{"formula": "native oxide of Co metal (wurtzite CoO(0001) model, 5.7 bridging OH groups per nm²)", "case": "reaction [C4H9S]* + MoCl5 → Cl* + [C4H9S]MoCl4 at a full inhibitor layer of butanethiol (bound by BuSH + OH* → C4H9S* + H2O; 5.7 per nm²), less one molecule per cell,, A = 1.40 nm² per cell", "xc": "rev-vdW-DF2//r2SCAN+rVV10", "remark": "not checked against measurements; in the adsorbed product the ligand only bridges to the surface; its electronic state is in doubt; other bonds change too; this method nearly closes the oxide's gap", "reaction energy to the adsorbed products, relative to the separated reactants [eV]": -0.95}
{"formula": "Cl-adsorbed Pd(110) (θ = 9.3 Cl/nm², initially adsorbate-free surface)", "case": "removal of one surface atom as Pd(g), surface area of 0.86 nm² per cell", "xc": "RPBE//r2SCAN+rVV10", "remark": "not checked against measurements; a rebuilt layer, which a real surface needn't reach; an upper bound; its electronic state is in doubt; r2SCAN+rVV10's magnetism here may be an artefact", "E_rem, lowest value among the sites found, any ligands sourced from the surface [eV]": 3.22}